Computed values

GGA-PBEsol run on ordered GaSe0.5S0.5, 2D sheet finished: lowest optical phonon at the zone centre (negative if imaginary) = 60.72 cm⁻¹
r²SCAN run on tantalum monophosphide (I41md, tetragonal), -1.6% uniaxial strain along [100] finished: lowest optical phonon at the zone centre (negative if imaginary) = 141.2 cm⁻¹
GGA-PBEsol run on ScTlSSe (R3m, rhombohedral) finished: lowest optical phonon at the zone centre (negative if imaginary) = 51.12 cm⁻¹
GFN1-xTB (tight binding) run on ordered Sn0.2Si0.8C (P3m1, trigonal), -3.6% biaxial strain in the (0001) plane finished: lowest optical phonon at the zone centre (negative if imaginary) = 88.83 cm⁻¹
MACE-MPA-0 (machine-learned potential) run on Pt3Pd3FeMn (P2/m, monoclinic) finished: lowest optical phonon at the zone centre (negative if imaginary) = 64.36 cm⁻¹
PET-OMAD-S (machine-learned potential) run on ordered In0.5Al0.5As0.5Sb0.5 (R3m, rhombohedral) finished: lowest optical phonon at the zone centre (negative if imaginary) = 43.32 cm⁻¹
PET-OMat-S (machine-learned potential) run on ordered YGa0.75Al0.25N2 (P3m1, trigonal) finished: lowest optical phonon at the zone centre (negative if imaginary) = 31.64 cm⁻¹
PET-MAD-S 1.6 (machine-learned potential) run on Sn2GeSeTe2 (P-3m1, trigonal) finished: lowest optical phonon at the zone centre (negative if imaginary) = -51.08 cm⁻¹